Calculated properties

Q: What does SCAN give for Cs2ZrF4Br2 (P4/mmm, no. 123) (remark: doubtful: it includes the strain energy of another functional's geometry)?
A: The enthalpy of formation is -2.7 eV atom⁻¹.

Q: What does MS2 give for InBP2 (P3m1, no. 156) (remark: doubtful: it includes the strain energy of another functional's geometry)?
A: The enthalpy of formation is 0.2 eV atom⁻¹.

In experiments on WS2 (C7, P63/mmc), the formation enthalpy is -259.4 kJ/mol (298.15 K).
Q: What does DFT (LDA) give for tungsten(IV) sulfide (WS2) (P-3m1, no. 164)?
A: The enthalpy of formation is -0.7 eV atom⁻¹.

Q: What does DFT (LDA) give for CuPt-ordered Ga2PAs (R3m)?
A: The enthalpy of formation is -0.4 eV atom⁻¹.

Q: What does TPSS give for AuIn2Sn2Sb (R3m, no. 160) (remark: doubtful: it includes the strain energy of another functional's geometry)?
A: The enthalpy of formation is 0.0 eV atom⁻¹.

Task: estimate the PET-OMat-S (machine-learned potential) result for Mg4OsN4 (P-43m).
Answer: enthalpy of formation 0.1 eV atom⁻¹

As measured, Ag3Sb (phase not stated) has a formation enthalpy of -23 kJ/mol (298 K).
Task: estimate the DFT-PBE result for Ag3Sb (Pm-3m).
Answer: enthalpy of formation 0.0 eV atom⁻¹

Q: What does DFT (LDA) give for CoCuO4 (Amm2, no. 38)?
A: The enthalpy of formation is -0.8 eV atom⁻¹.